Computed values

reaction Al(C2H5)(dmap)* → Al(dmap)* + C2H5* on Al-terminated NiAl(100), dmap: 1-dimethylamino-2-propoxide; optB88-vdW//rev-vdW-DF2 (remark: the same calculation in rev-vdW-DF2 missed its lab check; the barrier may be far too high, as the path may not begin at the reactant's lowest pose; no saddle, as the path falls straight to the products); barrier along the proposed path, relative to the adsorbed reactant: 0.29 eV